| crystal | case | theory | remark | IR band intensity per simulation cell (sum over both field directions parallel to the surface) [km/mol] |
|---|---|---|---|---|
| α-cristobalite SiO2(101) slab bearing 4.9 single silanols (≡Si-OH) per square nanometer of surface | band of the Si-O stretch of OH bonded to Si (one mode per cell) at the reacting site after the step O-SiMe3* + MgCp2 → O-Mg(C5H5)* + Si(C5H5)Me3 (earlier: SiMe3(NMe2) binds at O-H and loses NMe2 as HNMe2), 1.6 nm² supercell | GGA-PBEsol | not checked against measurements; the product may have lower forms; rough, from few k-points | 210 |